cluster of 4 Fe atoms on a MoSe2 monolayer, most stable 3D or vertical isomer | r2SCAN+rVV10 | smallest Fe-Fe separation within the cluster: 2.25 Å | d_min to surface Se: 2.27 Å | Bader charge transfer from the cluster to the support (positive when the cluster loses electrons): 1.19 e | net spin magnetisation of the cluster by Hirshfeld partitioning: 11.0 μ_B | E_adh (vs. isolated cluster at its as-adsorbed geometry, positive if bound): 2.63 eV
cluster of 6 Fe atoms on a MoTe2 monolayer, most stable 3D or vertical isomer | r2SCAN+rVV10 | smallest Fe-Fe separation within the cluster: 2.30 Å | d_min to surface Te: 2.52 Å | Bader charge transfer from the cluster to the support (positive when the cluster loses electrons): 0.68 e | net spin magnetisation of the cluster by Hirshfeld partitioning: 17.9 μ_B | E_adh (vs. isolated cluster at its as-adsorbed geometry, positive if bound): 2.89 eV
Fe3 cluster on Cu(111), lowest-energy structure lying parallel to the surface | r2SCAN+rVV10 | smallest Fe-Fe separation within the cluster: 2.33 Å | d_min to surface Cu: 2.45 Å | Bader charge transfer from the cluster to the support (positive when the cluster loses electrons): 0.69 e | net spin magnetisation of the cluster by Hirshfeld partitioning: 9.9 μ_B | E_adh (vs. isolated cluster at its as-adsorbed geometry, positive if bound): 6.29 eV
Fe4 cluster on Pt(111), lowest-energy structure lying parallel to the surface | r2SCAN+rVV10 (remark: includes a change of the slab's own moment) | smallest Fe-Fe separation within the cluster: 2.51 Å | d_min to surface Pt: 2.48 Å | Bader charge transfer from the cluster to the support (positive when the cluster loses electrons): 2.14 e | net spin magnetisation of the cluster by Hirshfeld partitioning: 13.8 μ_B | E_adh (vs. isolated cluster at its as-adsorbed geometry, positive if bound): 12.46 eV